Computed values

With r2SCAN+U, we obtain for InTiF4 (space group C2/c) a calculated minimum direct band gap of 1.77 eV.
Calculations on Ca2Pd4Sn3 (space group Cmce) with DFT (r2SCAN) yield an electronic DOS at the Fermi energy of 0.39 per eV per atom.
With r2SCAN shifted to the HSE06 gap, we obtain for V2Ir2GeSi (space group Pm) a calculated absorption threshold measured from the band-gap energy of 0.80 eV, a threshold energy for direct absorption of 10 per micrometer of 2.07 eV, an absorption coefficient at 589 nm from direct transitions of 24 per μm and a limiting efficiency of a 0.5-micrometre-thick solar cell based on the direct absorption spectrum of 13.5 %.
Calculations on K3Ti2NbO8 (space group P-3m1) with DFT (r2SCAN) yield an electron mass m* in the basal (ab) plane of 1.2 mₑ and an electron effective mass along c of 3.7 mₑ.
With r2SCAN+U, we obtain for SrFe2(PO4)2 (space group P2_1/c) a magnetization M of 0.0 μB per atom.
With r2SCAN+rVV10, we obtain for Na2Pb3PuSe6 (space group C2/m) a dNN(Pu–Se) of 2.83 Å, a dNN(Na–Se) of 2.98 Å and a dNN(Pb–Se) of 2.98 Å.
Calculations on ScNbSi (space group I4/mmm) with DFT (r2SCAN) yield an unscreened free-carrier plasma energy ħω_p of 3.42 eV, a minimum principal-axis bare plasma energy ħω_p,min of 2.41 eV, a lowest bulk plasmon energy of 16.98 eV, a solar-weighted absorptance of an optically thick sample of 43 %, a T_lum (film thickness 10 nm) of 23 % and a bandwidth of hyperbolic dispersion of 0.00 eV.
With DFT (r2SCAN), we obtain for Sr2RuTaO6 (space group Fm-3m) a real part of the dielectric constant at a wavelength of 633 nm of 5.2 and an imaginary part of the dielectric constant at a wavelength of 633 nm of 0.06.
Calculations on CaLa2Te3 (space group P-3m1) with r2SCAN+rVV10 yield a volume per atom of 33 A^3/atom.
Calculations on CaSc2Au4Al (space group R-3m) with DFT (r2SCAN) yield a CIE L* of 81, a CIELAB a* (+ red, − green) of -1, a yellowness (b*) of 10 and a C* of 10.
Calculations on NbMoNi6 (space group Pmm2) with DFT (r2SCAN) yield a shear modulus of elasticity of 91.2 GPa, an elastic modulus (E) of 243 GPa, a Poisson ratio (ν) of 0.33, a mass per unit volume of 9.53 g/cm^3, a hydrostatic bulk modulus of 243 GPa and a universal elastic anisotropy index of 0.45.
With DFT (r2SCAN), we obtain for CuMgP4O12 (space group C2/c) a magnetic polarization J of 0.056 T.